According to HSEsol, a (010) slab of Al2In3N3P2 (Cm) (3.6 Å film) has a calculated band gap of 2.74 eV.
At the HSE level, Va_{Zn}× in Zn4ScLa (F-43m) (24-atom cell) shows a density of states within about 0.4 eV of the Fermi level of 0.495 states/eV per atom.